{"compound": "Ni substituting for Sc at the Σ5 (310)[001] symmetric tilt grain boundary in L12 Al3Sc", "system": "0.95 solute atoms per nm²", "method": "DFT (PBEsol)", "remark": "not checked against measurements", "segregation energy at the most favourable site relative to the corresponding bulk Al3Sc site, negative if bound [eV]": -1.09}